| crystal | space group | case | functional | remark | result |
|---|---|---|---|---|---|
| reaction [NbOCl(OH)3(H2O)]⁻(aq) ⇌ [NbOCl(OH)4]²⁻(aq) + H⁺(aq) | - | - | r2SCAN-D4/SMD//B3LYP-D4 with 12 explicit outer waters | the same calculation in ωB97M-V/SMD missed its lab check; the method's mean absolute error on like measurements is 2.6 log units; a species often fell apart among outer waters | acid dissociation constant (pKa) at 25 °C 7.0 |
| Si(110), H-capped at every top Si atom, with Cl in place of 0.8 H per nm² | - | removal of one surface atom as SiCl(g), 1.25 nm² supercell | rev-vdW-DF2//r2SCAN+rVV10 | not checked against measurements; an upper bound | energy required for removal at the least strongly held site found, any ligands being taken from the surface 5.22 eV |
| adatom of S on free-standing puckered monolayer GeS | - | - | dielectric-dependent range-separated hybrid r2SCAN | the defect holds the carrier little better than the perfect sheet does; the same atoms are lower as another defect; a charge is only barely stable; such values missed their lab check | (-/2-) CTL above the VBM 3.17 eV; (-/2-) CTL below the CBM 0.29 eV; ε(-1/-2) − E_vac -2.97 eV |
| single interstitial Sr atom in a-SiO2 | - | in the 0 charge state, mean over the most stable site of each cell | r²SCAN | this method missed its lab check; a learned potential made the glass | NN distance around Sr 2.22 angstrom |
| CHNC(CH3)NC* + O* → CNC(CH3)NC* + OH* on Rh(111) | - | - | rev-vdW-DF2 | this method missed its lab check | E_TS − E_IS, with the reactants adsorbed separately as the initial state 1.50 eV |
| a 4-atom In cluster on Ru(0001), with a full layer of H in fcc hollows | - | unreacted with the surface | RPBE | the same calculation in r2SCAN+rVV10 missed its lab check | energy of the heaped or upright form less the flat-lying form 0.19 eV |
| gaseous SeBr3⁻ | - | singlet, anion of: selenium tribromide | ωB97X-D3(BJ) | - | Hirshfeld charge q(Se) 0.05 e; lowest net atomic charge on Br from Hirshfeld population analysis -0.45 e; maximum Br partial atomic charge (Hirshfeld) -0.15 e |
| a-InGaZnO (In:Ga:Zn = 1:3:2) | - | Zn atom (neighbours O at 1.92, 1.94 and 2.09 Å; H at 1.66 Å; nearest metal Ga at 2.80 Å; 1.66 Å from the defect) at an O vacancy holding one H (charge 0; as H on metal; the missing O was bonded to 2 Ga and 1 Zn; nearest metals Ga at 1.7 Å, Ga at 1.8 Å, Zn at 2.0 Å, Ga at 3.5 Å and Zn at 3.6 Å) | LAK on r2SCAN geometries | not checked against measurements; a learned potential made the glass; the isotropic part lacks core polarization; this form is never the stable one in HSE06 | ⁶⁷Zn Fermi contact coupling constant 11.8 MHz; ⁶⁷Zn hyperfine principal value (smallest in magnitude) 6.9 MHz; zinc-67 principal hyperfine parameter A of intermediate magnitude 11.5 MHz; principal value of A(⁶⁷Zn) with the largest magnitude 17.0 MHz |
| Ti2AlN MAX phase | - | after r2SCAN structural relaxation | HSE06 + Boltzmann transport with a constant mean free path | not checked against measurements | [ρ(B) − ρ(0)]/ρ(0) (orbital, B ⊥ J, mean of three axes, Bλ = 100 T nm) 1.2 %; [ρ(B) − ρ(0)]/ρ(0) (orbital, B ⊥ J, mean of three axes, Bλ = 1000 T nm) 35 %; orbital Δρ/ρ (B ∥ I, three-axis average, Bℓ = 100 T nm) 0.46 %; orbital Δρ/ρ (B ∥ I, three-axis average, Bℓ = 1000 T nm) 12 % |
| perovskite BaTiO3 supercell of 8 formula units with 2 Ti replaced by Nb and 1 Ba removed | - | lowest-energy config. found, stress = 0, SG Cm, pseudocubic a ≤ b ≤ c | LDA | the same calculation in r2SCAN+rVV10 missed its lab check; the cell is polar, so this may be a frozen ferroelectric's response | soft-mode frequency ω_s in the a direction 80 cm⁻¹; soft-mode frequency ω_s in the b direction 80 cm⁻¹; frequency of the soft mode polarized along c 121 cm⁻¹; soft-mode fraction of the ionic dielectric tensor component ε_ion,aa 0.25; soft-mode share of the b-axis lattice permittivity 0.25; ratio of the soft-mode dielectric strength to the ionic permittivity along c 0.40 |
| O at an interstitial site in a-InGaZnO4 | - | at a site where it rests at charge 0 as a peroxide ion, with O bonded to In at 2.12 Å, In at 2.16 Å, and O bonded to In at 2.11 Å | r²SCAN | a learned potential made the glass; not checked against measurements, and a related check on crystals missed; one site in one model | (0/2-) CTL above the VBM 0.57 eV |
| alpha-quartz SiO2 | P3_221 | substitutional arsenic on the silicon site complexed with the fluorine interstitial, charge +1, spin 1/2, about C1 symmetry, nucleus: Si with 4 O at 1.59 to 1.65 Å, 2.88 Å from the atom with the most spin | DD-PBE0 on HSE06 geometries | the isotropic part lacks core polarization | ²⁹Si isotropic hf coupling (A_xx + A_yy + A_zz)/3 13.5 MHz; anisotropic ²⁹Si hyperfine constant b (A∥ = a + 2b) 0.60 MHz |
| m-HfO2 | - | hydrogen interstitial, charge -1, C1 symmetry, local vibrational mode: the highest of 3 | r²SCAN | - | harmonic frequency 1538 cm⁻¹; harmonic vibrational frequency of the deuterated defect (H → D) 1101 cm⁻¹ |
| amorphous oxide of In and Ga in the atomic ratio 1:1 | - | O atom (neighbours Ga at 1.87 Å (which has 4 O), Ga at 1.91 Å (6 O), In at 2.06 Å (6 O)), quenched sample no. 3, free of defects, convolved with a 1 eV broadening function, energies calibrated on the observed peak of ZnO | LAK with a full core hole on r2SCAN geometries | such values missed their lab check; a learned potential made the glass | onset energy of the oxygen K-edge NEXAFS spectrum at the 0.25 Mb level 532.13 eV; center of gravity of the O K-edge absorption from 528 to 548 eV 539.08 eV; E_peak (O K-edge XAS, peak 1 of 3) 535.1 eV; O K-edge absorption peak energy (2nd of 3 peaks) 539.3 eV; energy of the 3rd of 3 peaks in the O K-edge XAS spectrum 542.7 eV |
| nitrogen substituting for oxygen in amorphous indium gallium zinc oxide (In:Ga:Zn = 2:2:1) | - | first shell of the O site before the defect is introduced: Ga at 1.83 Å, Zn at 1.99 Å, In at 2.18 Å | HSE06 | a learned potential made the glass; not checked against measurements, and a related check on crystals missed; a single hole may be bound too weakly; one site in one model | effective U of the defect 0.12 eV |
| gas-phase dissociation GeMe(NH2)2⁻ → GeMe(NH2) + NH2⁻ | - | - | ωB97M-V//ωB97X-D3(BJ) | not checked against measurements | dissociation energy (T = 0 K) 2.55 eV |
| amorphous gallium zinc oxide (Ga:Zn = 1:5 in atomic ratio) with interstitial hydrogen | - | sample #3, 150 atoms | HISS | a learned potential made the glass; the activation energy is too high, to judge by measurements | percolation threshold energy for long-range hopping above the most stable site, charge state +1 1.28 eV |
| the gas-phase reaction NbF5(AsH3) → NbF5 + AsH3 | - | - | a collision-limit estimate on r2SCAN-D4//PBE0-D3(BJ) | not checked against measurements; at the collision or kT/h limit | log10 of an upper bound on the high-pressure rate constant in s⁻¹ at 200 °C 13.0 |
| gaseous RuF2(NH2)⁻ | - | triplet, anion of: amidodifluororuthenium | PBE0-D3(BJ)//ωB97X-D3(BJ) | - | electronic energy of the quintet relative to the triplet 0.26 eV |
| gas-phase bond fission of NbOCl yielding NbCl + O | - | - | PBE0-D3(BJ)//ωB97X-D3(BJ) | not checked against measurements | BDE(0 K) 7.28 eV |
| reaction Rh(CH2CHCH2)3(g) + SiH4(g) → Rh(CH2CHCH2)2(SiH3)(g) + CH3CHCH2(g) | - | - | ωB97M-V//ωB97X-D3(BJ) | not checked against measurements | H(products) − H(reactants) at 298 K -53.3 kJ mol⁻¹; free enthalpy of reaction Δ_rG at 100 °C and 1 bar -68.9 kJ mol⁻¹; free enthalpy of reaction Δ_rG at 200 °C and 1 bar -72.9 kJ mol⁻¹; free enthalpy of reaction Δ_rG at 300 °C and 1 bar -76.8 kJ mol⁻¹; free enthalpy of reaction Δ_rG at 400 °C and 1 bar -80.7 kJ mol⁻¹ |
| amorphous oxide of In and Ga in the atomic ratio 3:1 | - | O atom (bonded to 1 In and 2 Ga; 2.49 Å from the defect) at interstitial H (charge +1; as a hydroxyl; nearest metals In at 2.6 Å, In at 2.6 Å, Ga at 2.8 Å, In at 2.8 Å and In at 3.2 Å) | LAK on r2SCAN geometries | such values missed their lab check; a learned potential made the glass; includes a lasting rearrangement of the glass | nuclear quadrupole coupling constant C_Q of ¹⁷O 5.38 MHz |
| gaseous In(allyl)Me2 | - | name: (allyl)dimethylindium | ωB97X-D3(BJ) | - | min. In-C distance (centre to ligand) 2.146 angstrom; longest In–C distance from the central atom to a ligand 3.191 angstrom; ∠C–In–C 127 degrees; smallest C-In-allyl angle 108 degrees; largest C-In-allyl angle 114 degrees |
| an O vacancy with added S near the interface of amorphous SiO2 on amorphous InGaZnO4 | - | 0.8 Å into the amorphous InGaZnO4 from interface 1 | HSE06 | one site in one model; a metastable level; the glass itself may hold the carrier; this method missed its lab check | thermodynamic transition level ε(+3/+2) relative to the valence band maximum of amorphous InGaZnO4 1.64 eV; thermodynamic transition level ε(+2/+1) relative to the valence band maximum of amorphous InGaZnO4 2.28 eV |